Calculated properties

* O vacancy in the vicinity of the a-InGaZnO4/a-SiO2 interface, a-SiO2 side, 1.5 Å from interface 2, site with 2 Si nearest neighbors: hybrid DFT (HSE06) (remark: one site in one model) spin-only total magnetic moment of the supercell, charge state +2 0.00 Bohr magnetons, closest Si–Si distance across the vacancy at charge +2 5.08 Å
* substitutional defect W_S in an unsupported 2H-MoS2 sheet one monolayer thick: hybrid DFT (HSE06) (remark: such sites, shapes and spins missed their lab check) overall spin moment when the charge is 0 2 Bohr magnetons, nearest-neighbour W–Mo distance in charge state 0 2.50 Å, net atomic charge of W from Bader analysis, charge state 0 0.59 e, overall spin moment when the charge is -1 3 Bohr magnetons, nearest-neighbour W–Mo distance in charge state -1 2.68 Å, net atomic charge of W from Bader analysis, charge state -1 0.47 e
* an O vacancy near the interface of amorphous Al2O3 on amorphous InGaZnO4, 0.4 Å into the amorphous Al2O3 from interface 2, at a site bonded to 2 Al + 2 In: hybrid DFT (HSE06) (remark: one site in one model) spin-only total magnetic moment of the supercell, charge state 0 0.00 Bohr magnetons, closest Al···In approach across the vacancy at charge state 0 2.87 Å
* H_i near the SiO2/4H-SiC interface on the polar c-plane faces, 1.2 Å into the amorphous SiO2 from interface 1, the Si face, (0001), of 4H-SiC against SiO2, bonded to 1 C at charge +2, bonded to 1 Si at charge -1: hybrid DFT (HSE06) (remark: one site in one model) spin-only total magnetic moment of the supercell, charge state -1 0.00 Bohr magnetons, nearest-neighbor distance of the H atom, to Si, charge state -1 1.485 Å, IAO partial charge on H (charge state -1) -0.12 e
* substitutional defect Nb_Mo in an unsupported 2H-MoTe2 sheet one monolayer thick: hybrid DFT (HSE06) (remark: such sites, shapes and spins missed their lab check) overall spin moment when the charge is -1 0.0 Bohr magnetons, nearest-neighbour Nb–Te distance in charge state -1 2.75 Å, net atomic charge of Nb from Bader analysis, charge state -1 1.19 e
* interstitial H near the Al2O3/GaN(0001) interface, a-Al2O3 on Ga-face GaN(0001), interface 1, 5.1 Å into the a-Al2O3, 1 O neighbours for q = +1, 1 Al for q = -1: hybrid DFT (HSE06) (remark: one site in one model) spin-only total magnetic moment of the supercell, charge state -1 0.00 Bohr magnetons, nearest-neighbor distance of the H atom, to Al, charge state -1 1.623 Å, IAO partial charge on H (charge state -1) -0.27 e
* regular Si-Si bond with added 2 F near the interface of SiO2 on Si(001), z = 0.2 Å into amorphous SiO2, with z = 0 at interface 2: hybrid DFT (HSE06) (remark: one site in one model) spin-only total magnetic moment of the supercell, charge state 0 0.00 Bohr magnetons
* Si4O5N2 on Si(001), Si dangling bond (backed by three Si, a centre of the Pb family) near the interface, 0.9 Å into the Si from interface 1: hybrid DFT (HSE06) (remark: one site in one model) spin-only total magnetic moment of the supercell, charge state +1 0.00 Bohr magnetons, distance from the Si atom to its nearest bonded neighbour, Si, charge state +1 2.293 Å, IAO partial charge on Si (charge state +1) 0.20 e
* O vacancy–S complex near the amorphous Al2O3/bixbyite In2O3(001) interface, z = 0.1 Å into amorphous Al2O3, with z = 0 at interface 1: hybrid DFT (HSE06) (remark: one site in one model) spin-only total magnetic moment of the supercell, charge state 0 0.00 Bohr magnetons, nearest-neighbor distance of the S atom, to Al, charge state 0 2.228 Å, IAO partial charge on S (charge state 0) -0.29 e
* an O vacancy with added 2 H near the interface of amorphous Al2O3 on amorphous InGaZn4O7, 1.0 Å into the amorphous InGaZn4O7 from interface 1: hybrid DFT (HSE06) (remark: one site in one model) spin-only total magnetic moment of the supercell, charge state +1 1 Bohr magnetons, Hirshfeld spin population of the most spin-polarized atom, Ga, charge state +1 0.20 Bohr magnetons
* V_O + 2 H near the a-Al2O3/a-In3GaZn2O8 interface, z = 0.4 Å into amorphous Al2O3, with z = 0 at interface 2: hybrid DFT (HSE06) (remark: one site in one model) spin-only total magnetic moment of the supercell, charge state +2 0.00 Bohr magnetons